Calculated properties

Crystal & Space group & Case & Theory & Remark & Result \\
\hline
an extra In atom in amorphous Cu50Zr50 & - & relaxed from the largest voids, mean over sites & DFT-r2SCAN & a learned potential made the glass & Bader charge of In (at rest) -0.57 e; Bader volume of In (at rest) 22.3 Å³; magnetic moment of In (at rest) 0 μB; distance from In to its nearest atom (at rest) 2.66 Å \\
ZB indium phosphide & - & indium-site cadmium next to phosphorus-site nitrogen (CdIn–NP), charge state -1 & DFT-r2SCAN & - & Bader charge of In (mean over 3 atoms 2.8 Å from the defect's centre) 0.97 e; Bader charge of P (mean over 3 atoms 3.3 Å from the defect's centre) -0.82 e; Bader charge of P (mean over 5 atoms 4.2 Å from the defect's centre) -0.83 e; Bader charge of In (mean over 5 atoms 4.4 Å from the defect's centre) 0.81 e; Bader charge of P (mean over 3 atoms 5.0 Å from the defect's centre) -0.84 e \\
zinc-blende ZnSe & F-43m & Cl on Se's site next to In on Zn's site, charge 0, atom: In with 3 Se at 2.72 to 3.08 Å, 1 Zn at 2.74 Å and 1 Cl at 2.94 Å, part of the defect & DFT-r2SCAN & - & Bader charge of In (ground state) 0.72 e \\
ZrN (zirconium nitride) & #225 & nitrogen-site indium (InN) & DFT-r2SCAN & - & Bader charge of In -1.35 e; magnetic moment of In 0 μB; relaxation volume 21.5 Å³; shortest In-Zr distance 2.54 Å; shortest In-N distance 3.30 Å \\